First-principles data

Compound; Symmetry; Theory; Remark; Formation enthalpy [eV/atom]
LaFe2Ge2; I4/mmm; r²SCAN; doubtful: it includes the strain energy of another functional's geometry; -0.27
Zr2PtZn; P4mm; PBE; doubtful: it includes the strain energy of another functional's geometry; -0.55